crystal, symmetry, case, theory, remark, result
MgZnSe2, P-4m2, "interstitial F, an ordered alloy", DD-RSH-CAM, -, "shortest F–Mg bond length, q = +1 1.86 Å; shortest F–Mg bond length, q = -1 1.93 Å"
gallium(III) nitride, -, "Li_{Ga}–O_{N} pair, charge +1, spin 1, about C1 symmetry, nucleus: O with 1 Li at 1.91 Å and 3 Ga at 1.95 to 1.98 Å, part of the defect, 3.45 Å from the atom with the most spin", r²SCAN on HSE06 geometries, in a test radical the isotropic part was over 25% off the all-electron value, ¹⁷O A_iso -0.21 MHz; ¹⁷O dipolar hyperfine coupling T (A∥ = a_iso + 2T) -0.45 MHz
α-cristobalite SiO2(101) surface with 4.9 single silanol groups per nm², -, "band of the rock of CH2 bonded to two C (mixed with the rock of CH3 bonded to C; one mode per cell) at the reacting site before the step O-Ru(EtCp)* + N2H4 → O-Ru(NHNH2)* + EtCpH (earlier: Ru(EtCp)(dmpd) binds at O-H and loses dmpd as Hdmpd; dmpd = 2,4-dimethylpentadienyl), simulation cell of 1.6 nm²", PBEsol, "not checked against measurements; another conformer than in r2SCAN+rVV10; rough, from few k-points", "IIR per cell (in-plane, x + y) 8.8 km/mol"
perovskite superlattice with SrZrO3 and BaZrO3 layered parallel to the (001) plane, -, "period of 1 + 1 cation planes, relaxed to zero stress, P21/m symmetry, axes apc ≤ bpc", PBEsol, not checked against measurements, "cell length a 4.122 Å; unit-cell dimension b 4.149 Å; cell parameter along the c axis 4.139 Å; V/Z 70.78 Å³; average bond angle at anions shared by neighboring octahedra 162.1 deg; largest deviation of α, β or γ from 90° 0.1 deg"
amorphous In-Ga-Zn oxide (In:Ga:Zn = 1:4:1), -, "Ga atom (bonded to 4 O at 1.83 to 1.89 Å) (the higher in coupling of 2 such), defect-free, quenched sample 3", LAK on r²SCAN geometries, such values missed their lab check; a learned potential made the glass, ⁷¹Ga quadrupole coupling constant (C_Q) -12.6 MHz
H2 interstitial in amorphous Ga-Zn oxide with a cation ratio of Ga:Zn = 5:1, -, "sites beside voids, averaged", HISS + transition-state theory with r²SCAN prefactors, a learned potential made the glass; not checked against measurements, "log10(Γ/s⁻¹) of the minimum-barrier H2 → H(metal) + hydroxyl transition, q = 0, T = 100 °C -0.9"
gas-phase reaction of Al(CH3)3 with (CH3)2NNH2 to form Al(CH3N(CH3)NH)(CH3)2 by proton transfer and CH4 elimination, -, -, transition-state theory with Eckart tunneling on ωB97M-V//ωB97X-D3(BJ), this method missed its lab check on rates, high-pressure-limit log₁₀(reaction efficiency per collision) at 100 °C -7.5; high-pressure-limit log₁₀(reaction efficiency per collision) at 200 °C -7.2; high-pressure-limit log₁₀(reaction efficiency per collision) at 300 °C -7.0; high-pressure-limit log₁₀(reaction efficiency per collision) at 400 °C -6.8
Al8SbAs7, F-43m, "Na_{i} defect, ordered alloy", DD-RSH-CAM, -, "shortest Na–Al bond length, q = +1 2.67 Å"
gaseous B(CF3), -, name: (trifluoromethyl)boron, binary-encounter-Bethe (BEB) theory on G0W0 levels//ωB97X-D3(BJ), not checked against measurements, "rate coefficient for ionization by electron impact (Maxwell–Boltzmann distribution, k_BT_e = 2 eV) 8.7e-17 m³/s; rate coefficient for ionization by electron impact (Maxwell–Boltzmann distribution, k_BT_e = 3 eV) 7.6e-16 m³/s; rate coefficient for ionization by electron impact (Maxwell–Boltzmann distribution, k_BT_e = 5 eV) 5.5e-15 m³/s; rate coefficient for ionization by electron impact (Maxwell–Boltzmann distribution, k_BT_e = 10 eV) 3.4e-14 m³/s"
"substitutional germanium (Ge_Hf) near the interface in an amorphous HfO2-on-SiO2 stack, both layers amorphous", -, "interface 2, depth 0.1 Å into a-HfO2, 7 oxygen neighbors", r²SCAN, one site in one model; includes a wider rearrangement of the stack; not converged with the cell's size; the same calculation in HSE06 missed its lab check, defect level (0/-2) above EV of a-HfO2 2.28 eV
AlH3(N(CH3)3) adsorbed on Al-terminated θ-CuAl2(001) precovered with 2.2 hfac per nm², -, "1.83 nm² cell, hfac: hexafluoroacetylacetonate", RPBE//rev-vdW-DF2, the same calculation in rev-vdW-DF2 missed its lab check on clean surfaces; the surface itself rearranges; the layer rearranges into a lower form than its reference; the layer has a lower arrangement that the search missed; the search may have missed a lower arrangement of the layer; the clean surface's cell may differ in width, change in adsorption energy relative to the clean surface (positive = weaker binding) 0.67 eV
zinc-blende GaP, F-43m, "Hf on Ga's site, charge -1, spin 1, about C3v symmetry, nucleus: P with 3 Ga at 2.34 Å and 1 Hf at 2.49 Å, 2.49 Å from the atom with the most spin", HSE06, the isotropic part lacks core polarization, smallest-magnitude principal value of the ³¹P hyperfine tensor -40.0 MHz; middle principal phosphorus-31 HFC value by magnitude -40.0 MHz; ³¹P A-tensor principal component of greatest magnitude -41.7 MHz
excess argon atom in a-Ru50Ta50, -, "in one cell, at the highest saddle of the easiest endless path, with nearby atoms Ta 2.51, Ta 2.60, Ru 2.66, Ta 2.80, Ru 2.93, Ta 3.19 Å away", r²SCAN, a learned potential made the glass, q_Bader(Ar) -0.26 e; estimated partial volume per Ar atom 23.2 Å³; Δr_max over all host atoms (found for Ta) 1.91 Å
gaseous Hf(NMe2)3(OAc), -, name: (acetato)tris(dimethylamido)hafnium, binary-encounter-Bethe (BEB) theory on G0W0 levels//ωB97X-D3(BJ), not checked against measurements, peak value of the total electron ionisation cross-section Q_ion 39.3 Å²; position of the maximum in the electron ionisation cross-section 76 eV
baddeleyite (zirconium oxide), -, "Sc_{Zr}–H_{i} pair, charge -1, spin 1/2, about C1 symmetry, nucleus: Zr with 7 O at 2.09 to 2.26 Å, 3.35 Å from the atom with the most spin", PBEsol on HSE06 geometries, not checked against measurements; this charge is never the stable one, ⁹¹Zr nuclear quadrupole coupling constant (NQCC) -19.2 MHz
a-InGaZnO4 (6.9 OH/nm²), -, "band of the Ga-O stretch of O bonded to Ga and Si (mixed with the symmetric Si-O stretch of O bonded to Ga and Si; the lower in wavenumber of 2 such; one mode per cell) at the reacting site after the step O-H* + O-SiMe2(NMe2)* → (O)2SiMe2* + HNMe2 (earlier: SiMe2(NMe2)2 binds at O-H and loses NMe2 as HNMe2), simulation cell of 1.2 nm²", PBEsol, "one small patch, and a learned potential made the glass; the product may have lower forms", mean bond distance of the stretching bonds 1.807 Å
the aqueous cleavage of the Si-H bond of Si(GeH3)3-H (a cluster model of SiGe) by HF2⁻ with NH4⁺, -, "3 further explicit waters, etchant at 1 mol/L, its parts already together, associative path", r²SCAN-D4/SMD//B3LYP-D4, this method missed its lab check; the change with temperature is unreliable, per-bond log10 TST rate (rate in s⁻¹) for 1 M preassociated etchant at T = 80 °C -0.3
Si, Fd-3m, "Pd on Si's site at the 90° Shockley partial, Burgers vector 1/6⟨112⟩, line along ⟨110⟩, glide plane (111), core structure: glide set, with the double-period reconstruction, one defect per 15.4 Å of line", HSE06 on r²SCAN geometries, the same calculation in r2SCAN missed its lab check, binding energy to the dislocation in charge state 0 (positive = attractive) 1.31 eV; binding energy to the dislocation in charge state -1 (positive = attractive) 1.37 eV
amorphous In-Ga-Zn-O (In:Ga:Zn = 10:1:1), -, "In atom (bonded to 5 O; 3.06 Å from the defect) at an O vacancy (charge +2; the missing O was bonded to 4 In; nearest metals In at 2.3 Å, In at 2.5 Å, In at 2.5 Å, In at 3.1 Å and In at 3.6 Å)", r²SCAN, "such values missed their lab check, which had only other elements; a learned potential made the glass", quadrupole coupling constant C_Q of ¹¹⁵In -333 MHz; EFG asymmetry parameter η 0.29
β-Si3N4(0001) with 6.0 NH2 and 6.0 NH per nm², -, "etch step (*N)2(*NH)SiBr + HF(g) → (*N)2SiBrF···*NH2 (HF adding across the Si-N back bond (to *NH)), 1.50 nm² cell", HSE06-D3(BJ)//r²SCAN+rVV10 with a ωB97M-V cluster correction, r2SCAN+rVV10 missed its lab check on barriers; a higher saddle may lie on the way, energy barrier from the adsorbed reactants to the transition state 1.70 eV
the aqueous oxidation of the Si-H bond of Si(GeH3)3-H (a cluster model of SiGe) by H2O2 with NH3, -, "3 further explicit waters, etchant at 1 mol/L, its parts already together, multistep oxidation", ωB97M-V/C-PCM//B3LYP-D4, "this method missed its lab check; the change with temperature is unreliable; probably too high, as this functional overestimates saddles with a long O-O bond", per-bond log10 TST rate (rate in s⁻¹) for 1 M preassociated etchant at T = 80 °C -7.2
4H-silicon carbide, -, "Cl_{C}–Va_{Si} pair, on a hexagonal Si lattice site and a quasi-cubic C lattice site, total spin moment 1 μB in the +2 charge state and 2 μB in the +1 charge state", DD-r²SCAN, the spin is unsure; may be a broken-symmetry spin state, ε(+1/+2) − Ev 1.07 eV; Ec − ε(+1/+2) 2.44 eV
wurtzite AlN, P63mc, "Co on Al's site, net spin 3 μB at charge -1 and 2 μB at charge -2", DD-r²SCAN, such values missed their lab check, "ΔE_rel at q = -1, initial geometry q = -2 0.70 eV; Huang–Rhys factor in charge state -1, starting from the geometry of charge state -2 8.5; effective phonon energy ħΩ in charge state -1, along the -1/-2 configuration coordinate 74 meV; ΔE_rel at q = -2, initial geometry q = -1 0.65 eV; Huang–Rhys factor in charge state -2, starting from the geometry of charge state -1 8.5; effective phonon energy ħΩ in charge state -2, along the -1/-2 configuration coordinate 67 meV"
bare (111)-oriented platinum surface, -, "ordered monolayer of the phosphonic acid C8H19O3P (R-PO(OH)2 → RPO3* + H2, R = octyl)", rev-vdW-DF2, "not checked against measurements; a small difference, which magnifies errors", "reaction energy ΔEr per molecule inserted into the monolayer (from 3.75 to 4.28 molecules/nm², negative if downhill) -0.8 eV; reaction energy ΔEr per molecule inserted into the monolayer (from 4.28 to 5.00 molecules/nm², negative if downhill) 0.0 eV"
β-Ga2O3, C2/m, "Ca on Ga's site next to interstitial H, in its lowest form at each charge", HSE06, the supercell may bias an open shell's anisotropy; not checked against measurements, "shift of the defect formation energy on -1.5% hydrostatic volume change, q = +1, Fermi level pinned at the valence band maximum 232 meV; shift of the defect formation energy on +1.5% hydrostatic volume change, q = +1, Fermi level pinned at the valence band maximum -240 meV; change in defect formation energy at +2% biaxial strain in the (001) plane for charge state +1, with the Fermi level at the VBM -419 meV; ΔEf (q = +1, EF = E_VBM) at -1% strain under uniaxial stress along [100] 80 meV; ΔEf (q = +1, EF = E_VBM) at +1% strain under uniaxial stress along [100] -76 meV"
uncoated NiAl(110) substrate, -, "ordered monolayer of the sulfonic acid C18H38O3S (R-SO3H → RSO3* + ½ H2, R = octadecyl)", r²SCAN+rVV10 on rev-vdW-DF2 geometries, "not checked against measurements; a small difference, which magnifies errors", "reaction energy ΔEr per molecule inserted into the monolayer (from 3.46 to 4.33 molecules/nm², negative if downhill) -3.2 eV"
amorphous In-Ga-Zn oxide (In:Ga:Zn = 3:2:1), -, "O atom (bonded to 1 In and 2 Ga; 2.92 Å from the defect) at an O vacancy holding two H (charge 0; as two H on metals; the missing O was bonded to 1 In and 2 Ga; nearest metals Ga at 2.1 Å, In at 2.1 Å, Ga at 2.4 Å, Ga at 3.2 Å and In at 3.7 Å)", LAK on r²SCAN geometries, such values missed their lab check; a learned potential made the glass, ¹⁷O NMR quadrupolar coupling parameter C_Q 4.86 MHz
gas-phase abstraction reaction of O atoms with Al(CH3)2Cl to give Al(CH2)(CH3)Cl and OH, -, -, ωB97X-D3(BJ), -, standard entropy of activation at 298 K (p° = 1 bar) on the triplet surface with respect to infinitely separated reactants -118.4 J/(mol K); zero-point component of ΔH‡ for the S = 1 pathway vs. separated reactants -13.9 kJ mol⁻¹
"O-doped SiGe (F-43m, 3.7×10²⁰ cm⁻³, 1.56% of Ge sites substituted)", -, "ordered alloy, periodic array of neutral dopants, at the undoped r2SCAN lattice, site symmetry mm2, no spin-orbit coupling", r²SCAN, not checked against measurements, valence band edge shift due to doping (lowest split component) -0.090 eV; spectral weight of the lowest sublevel of the split valence band edge 55 %; doping shift ΔEv of the second-lowest-energy component of the split VB edge 0.008 eV; SW of the 2nd-lowest VBM sublevel 31 %; energy shift with doping of the third-lowest level split from the valence band edge 0.624 eV; spectral weight of the third-lowest VBM-derived level 8 %
O vacancy with added H and OH near the interface of SiO2 on the polar faces of 4H-SiC, -, "depth 0.9 Å from interface 1 into amorphous SiO2, 4H-SiC Si face (0001)", TASK, one site in one model; shallow levels aren't counted; a lower structure may be missing, "q(EF = E_VBM), 4H-SiC 2 e; stable defect charge in the n-type limit (EF = E_CBM) of 4H-SiC 0.00 e"
"HfO2(001) (monoclinic, fluorinated, bridging F: 7.6 nm⁻²)", -, "C atom (bonded to 3 H and C; one of 2 alike) of intact adsorbed iPrOH, at a coverage of 0.95/nm²", PBEsol ΔSCF on r²SCAN+rVV10 geometries, "its lab check passed, but had no case like this; one of several forms of this termination; the surface is metastable, as it has a lower form", "C 1s core-level binding energy (CLBE, from the surface's pre-adsorption vacuum level, aligned to one measured peak) 290.50 eV"
SiH3CH3* → CH3* + SiH3* step on a mixed Ni/Si-terminated NiSi(111) slab carrying 1.9 co-adsorbed Cp per nm², -, A = 1.54 nm², harmonic transition-state theory on RPBE//rev-vdW-DF2, "an adsorbed state may be short-lived; only an estimate, as no saddle converged", log10 k_fwd (s⁻¹) at 200 °C -3.1; log10 k_fwd (s⁻¹) at 300 °C -0.7; log10 k_fwd (s⁻¹) at 400 °C 0.9